Computed values

CaCuB [P-6m2]; LDA (VWN) (remark: doubtful); average Fermi velocity: 4.647 10⁵ m/s
WTa [Fd-3m]; r2SCAN meta-GGA (remark: doubtful); average Fermi velocity: 6.720 10⁵ m/s